r2SCAN+rVV10 run on Cs3PdAu2Br9 (P-3m1) finished: calculated band-gap energy (incl. SOC) = 0.00 eV
r2SCAN+rVV10 run on Pu₂PaTl₃Se₆ (C2/m) finished: calculated band-gap energy (incl. SOC) = 0.00 eV
r²SCAN run on In₅Ir₃La₂ (Cmc2₁) finished: calculated band-gap energy (incl. SOC) = 0.00 eV
r²SCAN run on ZnPt₂Ni (P4/mmm) finished: calculated band-gap energy (incl. SOC) = 0.00 eV
r2SCAN+rVV10 run on BiSn4Te2Se (P2/m) finished: calculated band-gap energy (incl. SOC) = 0.00 eV
r²SCAN run on MgIr2Ge (P4/mmm) finished: calculated band-gap energy (incl. SOC) = 0.00 eV
r²SCAN run on Ba2SrPt9 (R-3m) finished: calculated band-gap energy (incl. SOC) = 0.00 eV
r²SCAN run on Ir₅Mn (Cmmm) finished: calculated band-gap energy (incl. SOC) = 0.00 eV
r²SCAN run on GaWRh₂ (P4/mmm) finished: calculated band-gap energy (incl. SOC) = 0.00 eV
r²SCAN run on Nb₂YbLi₂O₇ (Imm2) finished: calculated band-gap energy (incl. SOC) = 0.00 eV
r²SCAN run on TiBiSe₂ (P2/c) finished: calculated band-gap energy (incl. SOC) = 0.00 eV
r²SCAN run on Ir₃B₂ (Fdd2) finished: calculated band-gap energy (incl. SOC) = 0.00 eV